amorphous indium gallium oxide with an atomic In:Ga ratio of 1:5, Ga atom (bonded to 4 O; 2.85 Å from the defect) at interstitial H (charge +1; as a hydroxyl; nearest metals Ga at 2.3 Å, Ga at 2.6 Å, Ga at 2.8 Å, Ga at 2.8 Å and Ga at 2.8 Å) by r²SCAN (remark: not checked against measurements; a learned potential made the glass; without the cell's charged background, about 0.2 eV higher per unit of positive charge; with the core hole its sign may differ) -> Ga 1s binding energy shift in the initial-state approximation, relative to the Ga mean in the pristine film 0.32 eV, initial-state ΔBE(Ga 1s) vs. the same atom without the defect -0.03 eV